Simulation summary

formula; symmetry; case; functional; remark; result
IGZO; R3m, no. 160; Co substitutional on Ga; r2SCAN meta-GGA; -; "no. of unpaired e⁻ (charge +2) 4; no. of unpaired e⁻ (charge +1) 3; no. of unpaired e⁻ (charge -1) 3; μ_Co in the PAW sphere at defect charge state q = +2 2.42 μ_B; μ_Co in the PAW sphere at defect charge state q = +1 2.28 μ_B; μ_Co in the PAW sphere at defect charge state q = -1 2.65 μ_B"
bare Rh(111); -; "Si atom (in C2H6Si; bonded to 2 C, and to 3 Rh of the surface) of reacted SiMe3Cl (split into C2H6Si (on Rh), CH3 (on Rh) and Cl (on Rh)), coverage 1.01 per nm²"; RPBE ΔSCF on r2SCAN+rVV10 geometries; "its lab check passed, but had no case like this; other products may be lower"; binding energy of the Si 2p3/2 photoemission line (zero at the Fermi level, calibrated using one measured line) 99.30 eV
a free-standing (111) film of 5 cation layers cut from polar orthorhombic (Pca21) HfO2; -; polar axis c, with 4 HF taken up on each face per 45 Å² cell; r2SCAN+rVV10; not checked against measurements; "mean d(M–O_4c) at the P⁻ surface 2.17 angstrom; average net Bader charge of O with 4 cation neighbors at the P− surface -1.33 e; mean Bader charge of H2O bound to no cations (at the polarization's negative face) 0.07 e; avg. H2O–cation bond length (H2O bound to 1 cation, negative polar face) 2.12 angstrom; average Bader charge qB of H2O attached to 1 cation on the negatively polarised face 0.05 e"
polar orthorhombic (Pca21) Hf0.5Zr0.5O2 with Gd on 6.25% of the cation sites and compensating vacancies on 1.56% of the O sites; -; (001) film at -1% biaxial strain, one quasi-random Hf15Zr15Gd2O63 cell, uniform polarization reversal with oxygen crossing the cation planes, through Pbcm; r2SCAN+rVV10; -; "mean anion displacement between the two polarization states, relative to the cations 0.698 angstrom; effective charge per anion over the polarization reversal path -2.00 e"
bare α-Fe2O3(01-12); -; reaction Fe* + Al(CH3)3(g) → [1 Al in Fe's place]* + Fe(CH3)3(g) at a top Fe atom (originally bonded to 5 O), 1.35 nm² cell; r2SCAN+rVV10; not checked against measurements; energy of reaction for the conversion -0.21 eV
a free-standing (110) film of 8 cation layers cut from polar orthorhombic (Pca21) Hf0.5Zr0.5O2; -; polar axis c, Hf and Zr in alternate planes, with 3 NH3 taken up on each face per 37 Å² cell; r2SCAN+rVV10; not checked against measurements; "bulk-normalized polar displacement at the slab center (component along the bulk polarization) 94 %; in-plane cation–anion polar displacement magnitude δ∥ at the film center 0.272 angstrom; absolute value of the out-of-plane polar displacement u_OOP (cations relative to anions, slab centre) 0.000 angstrom"
the gas-phase dissociation ZnEt2(NCMe)⁻ → ZnEt(NCMe) + C2H5⁻; -; NCMe: acetonitrile; ωB97M-V//ωB97X-D3(BJ); "not checked against measurements; the ion is at best metastable; a dipole-bound anion wouldn't show in this basis"; energy of dissociation at 0 K 3.10 eV
amorphous In-Ga oxide (In:Ga = 1:1); -; "In atom (neighbours O at 2.04, 2.07, 2.09 and 2.10 Å; nearest metal Ga at 3.17 Å; 2.56 Å from the defect) at an O vacancy (charge +1; the missing O was bonded to 3 In and 1 Ga; nearest metals In at 1.9 Å, In at 2.1 Å, Ga at 2.4 Å, In at 2.6 Å and In at 3.8 Å)"; HSE06 on r2SCAN geometries; "a learned potential made the glass; this form is never the stable one in HSE06"; "atomic s spin population ρs in the PAW sphere 0.003 electrons; on-site p spin magnetisation within the PAW radius 0.003 electrons; d-projected spin population within the atomic PAW sphere 0.002 electrons"